Computed values

Sc4Ga2O, (100)-oriented slab, roughly 8 angstroms thick, using the ordered phase's crystallographic axes, outermost scandium atoms replaced by aluminum by HISS -> density of states within about 0.2 eV of the Fermi level 0.480 states/eV per atom